* Mg7MoSn8Sb16 [P-4]: r2SCAN+rVV10 incompressibility 43 GPa
* Zr7Ni4Pd21 [P63/mmc]: r²SCAN calculated electronic band gap 0.00 eV
* Sr2CoTaO6 [P-62c]: HSE calculated electronic band gap 4.39 eV
* Rb2AgFeF6 [Fm-3m]: r2SCAN+U modulus of rigidity (G) 17 GPa, modulus of elasticity 47 GPa
* BaCu2O4 [Cmmm]: r2SCAN+rVV10 modulus of rigidity (G) 29 GPa, modulus of elasticity 77 GPa
* Sc2NS [P63/mmc]: r²SCAN formation energy per atom -2.12 eV atom⁻¹
* CsAgHfTe3 [Cmcm]: r²SCAN formation energy per atom -0.90 eV atom⁻¹
* Ca3MgO (100) [Pm-3m]: r²SCAN surface energy σ 0.60 J m⁻²
* Cu16B16OSe31 [P2]: r2SCANh calculated electronic band gap 2.31 eV
* LuAgS2 [R-3m]: r²SCAN net magnetization 0.00 μ_B/atom
* MgZnSiO4 (100) [Pnma]: r²SCAN ionisation energy 5.40 eV
* orthorhombic LuAlO3: SCAN calculated electronic band gap 6.68 eV
* Sc2Zr2Tl4C3 [R-3m]: r²SCAN formation energy per atom -0.59 eV atom⁻¹
* CuAlTeS [Cc]: HSE volume 22.8 Å³/atom
* Ac3Ni4Rh2B6C3 [I4/mmm]: r²SCAN formation energy per atom -0.44 eV atom⁻¹
* Co15Ga16Sn [Fm-3m]: r²SCAN volume 12.2 Å³/atom